Simulation summary

AgCuZnSnTe4 [I-4], (101) surface by DFT-r2SCAN → surface energy per unit area 0.31 J/m^2
Cr<sub>3</sub>Au<sub>5</sub>(010) surface [No. 65] by r2SCAN+rVV10 → surface energy per unit area 1.64 J/m^2
Hf<sub>2</sub>Si(101) surface [No. 140] by DFT-r2SCAN → surface energy per unit area 2.32 J/m^2
chalcopyrite Ga<sub>2</sub>AsP(211) surface by r2SCAN+rVV10 → surface energy per unit area 1.09 J/m^2
Y<sub>2</sub>Co<sub>3</sub>Al<sub>9</sub>(010) surface [No. 63], spin-restricted by DFT-r2SCAN → surface energy per unit area 1.73 J/m^2
KPd<sub>5</sub>Sb<sub>3</sub>(001) surface [No. 63] by DFT-r2SCAN → surface energy per unit area 0.74 J/m^2
baddeleyite-type NbON [P21/c], (11-1) surface by DFT-r2SCAN → surface energy per unit area 1.31 J/m^2
L21 TbPd2Sn, (111) slab by DFT-r2SCAN → surface energy per unit area 1.25 J/m^2
cubic perovskite BaPbO<sub>3</sub>(310) surface by r2SCAN+rVV10 → surface energy per unit area 1.16 J/m^2
HfMoP(20-21) surface [No. 189] by DFT-r2SCAN → surface energy per unit area 2.44 J/m^2
LaPd2Ge [Pnma], (101) surface by DFT-r2SCAN → surface energy per unit area 1.06 J/m^2
(116)-oriented Co2Ge2Pr surface [I4/mmm, No. 139] by DFT-r2SCAN → surface energy per unit area 1.35 J/m^2
TaZn<sub>3</sub>(211) surface [No. 221] by DFT-r2SCAN → surface energy per unit area 2.26 J/m^2
Lu<sub>2</sub>CdO<sub>4</sub>(311) surface [No. 227] by DFT-r2SCAN → surface energy per unit area 1.42 J/m^2
Sr2Pd2Sb [C2/c], (101) surface by r2SCAN+rVV10 → surface energy per unit area 0.84 J/m^2
TiSeI(100) surface [No. 11] by r2SCAN+rVV10 → surface energy per unit area 0.27 J/m^2
Ta<sub>2</sub>VO<sub>6</sub>(110) surface [No. 136] by r2SCAN+U → surface energy per unit area 1.16 J/m^2
V<sub>6</sub>GeSi(111) surface [No. 200] by DFT-r2SCAN → surface energy per unit area 2.54 J/m^2
TiNbB<sub>4</sub>(10-13) surface [No. 191] by r2SCAN+rVV10 → surface energy per unit area 3.29 J/m^2
Sr<sub>3</sub>Ir(010) surface [No. 62] by vdW-DF-cx → surface energy per unit area 0.47 J/m^2
Ge(110) surface by DFT (LDA) → surface energy per unit area 1.22 J/m^2; vs observed: Ge (Fd-3m): surface energy = 1.06 J/m² ({111} implied)
Ba<sub>3</sub>SrSb<sub>2</sub>O<sub>9</sub>(10-14) surface [No. 176] by DFT-r2SCAN → surface energy per unit area 0.94 J/m^2
SrNd<sub>2</sub>Se<sub>4</sub>(301) surface [No. 122] by r2SCAN+rVV10 → surface energy per unit area 0.86 J/m^2
ScIn<sub>3</sub>Al<sub>8</sub>Sb<sub>12</sub>(32-3) surface [No. 1] by DFT-r2SCAN → surface energy per unit area 0.59 J/m^2
Sr<sub>3</sub>Ga<sub>2</sub>P<sub>4</sub>(100) surface [No. 15] by DFT-r2SCAN → surface energy per unit area 0.66 J/m^2
CaTi<sub>2</sub>O<sub>5</sub>(010) surface [No. 59] by DFT-r2SCAN → surface energy per unit area 0.85 J/m^2
B32 LiZn(100) surface by DFT-PBEsol → surface energy per unit area 0.96 J/m^2
TiW<sub>3</sub>(210) surface [No. 225] by DFT-r2SCAN → surface energy per unit area 3.37 J/m^2
GdZnIn(10-13) surface [No. 194] by DFT-r2SCAN → surface energy per unit area 1.08 J/m^2
LiPd<sub>2</sub>Ag<sub>3</sub>(100) surface [No. 65] by DFT-r2SCAN → surface energy per unit area 1.17 J/m^2
Ti3GaC [Cmcm], (130) surface by DFT-PBEsol → surface energy per unit area 2.19 J/m^2
Sr<sub>24</sub>Hf<sub>5</sub>SbO<sub>36</sub>(10-10) surface [No. 147] by DFT-r2SCAN (remark: perhaps lowered by a distortion) → surface energy per unit area 0.96 J/m^2